Nb10Ge6S [P-31m]
functional: r²SCAN
size of the S NMR quadrupolar coupling C_Q: 0.343 MHz
S NQR frequency ν_NQR (highest line): 0.172 MHz

RbDyS2 [R-3m]
functional: r²SCAN+rVV10
size of the S NMR quadrupolar coupling C_Q: 0.172 MHz
S NQR frequency ν_NQR (highest line): 0.086 MHz

CoNiPt2 [Cmmm]
functional: r²SCAN
size of the Ni NMR quadrupolar coupling C_Q: 6.93 MHz
Ni NQR frequency ν_NQR (highest line): 3.65 MHz

Y3Mg2Ir2PtZn [Amm2]
functional: r²SCAN
size of the Zn NMR quadrupolar coupling C_Q: 5.80 MHz
Zn NQR frequency ν_NQR (highest line): 1.74 MHz

Cr2AlC [R-3m]
functional: r²SCAN
size of the Al NMR quadrupolar coupling C_Q: 14.5 MHz
Al NQR frequency ν_NQR (highest line): 4.36 MHz
carbon electric field gradient (V_zz): 0.10 ×10²¹ V/m²
electric field gradient asymmetry η at the carbon nucleus: 0.00

Zr3Pd2In [P4/mmm]
functional: r²SCAN
size of the In NMR quadrupolar coupling C_Q: 265 MHz
In NQR frequency ν_NQR (highest line): 44.1 MHz

LiSbF6 [R-3]
functional: r²SCAN
size of the Sb NMR quadrupolar coupling C_Q: 6.35 MHz
Sb NQR frequency ν_NQR (highest line): 1.91 MHz
fluorine electric field gradient (V_zz): 16.1 ×10²¹ V/m²
electric field gradient asymmetry η at the fluorine nucleus: 0.06

MgInVS4 [Imma]
functional: r²SCAN
size of the In NMR quadrupolar coupling C_Q: 134 MHz
In NQR frequency ν_NQR (highest line): 22.3 MHz
vanadium electric field gradient (V_zz): -7.72 ×10²¹ V/m²
electric field gradient asymmetry η at the vanadium nucleus: 0.32
size of the V NMR quadrupolar coupling C_Q: 9.71 MHz
V NQR frequency ν_NQR (highest line): 2.06 MHz

Ba4SrInGa5 [P-6m2]
functional: r²SCAN
size of the In NMR quadrupolar coupling C_Q: 51.1 MHz
In NQR frequency ν_NQR (highest line): 8.52 MHz

BiGa(SeO3)3 [P212121]
functional: r²SCAN
size of the Ga NMR quadrupolar coupling C_Q: 16.6 MHz
Ga NQR frequency ν_NQR (highest line): 8.33 MHz

RbAg2VS4 [Ama2]
functional: r²SCAN+rVV10
size of the V NMR quadrupolar coupling C_Q: 1.78 MHz
V NQR frequency ν_NQR (highest line): 0.365 MHz

Ni2MnSi [P4/mmm]
functional: r²SCAN
size of the Mn NMR quadrupolar coupling C_Q: 34.3 MHz
Mn NQR frequency ν_NQR (highest line): 10.3 MHz
silicon electric field gradient (V_zz): 1.33 ×10²¹ V/m²
electric field gradient asymmetry η at the silicon nucleus: 0.51

Sc2ZrRh4Zn [R-3m]
functional: r²SCAN
size of the Zr NMR quadrupolar coupling C_Q: 4.07 MHz
Zr NQR frequency ν_NQR (highest line): 1.22 MHz
zinc electric field gradient (V_zz): -0.08 ×10²¹ V/m²
electric field gradient asymmetry η at the zinc nucleus: 0.00
size of the Zn NMR quadrupolar coupling C_Q: 0.227 MHz
Zn NQR frequency ν_NQR (highest line): 0.068 MHz

ordered Ti2In0.5Ga2.5 [P4/m]
functional: r²SCAN
size of the In NMR quadrupolar coupling C_Q: 210 MHz
In NQR frequency ν_NQR (highest line): 35.0 MHz

Cs2RbV3F12 [P-1]
functional: r²SCAN+U
size of the Rb NMR quadrupolar coupling C_Q: 16.2 MHz
Rb NQR frequency ν_NQR (highest line): 8.12 MHz

ThRu2GeSi [I4mm]
functional: r²SCAN
size of the Ru NMR quadrupolar coupling C_Q: 19.8 MHz
Ru NQR frequency ν_NQR (highest line): 5.46 MHz
germanium electric field gradient (V_zz): 4.12 ×10²¹ V/m²
electric field gradient asymmetry η at the germanium nucleus: 0.00
size of the Ge NMR quadrupolar coupling C_Q: 19.5 MHz
Ge NQR frequency ν_NQR (highest line): 3.25 MHz